{"compound": "Pd3AuAs8", "space_group": "R-3", "method": "DFT (r2SCAN)", "volume [Å³ per atom]": 18.7}
{"compound": "C8H8O3S", "space_group": "P21/c", "method": "r2SCAN+rVV10", "volume [Å³ per atom]": 9.6}
{"compound": "Rb2CeSc2S6", "space_group": "C2/m", "method": "r2SCAN+rVV10", "volume [Å³ per atom]": 27.2}
{"compound": "K3NaIn2Br6", "space_group": "C2/m", "method": "r2SCAN+rVV10", "volume [Å³ per atom]": 33.7}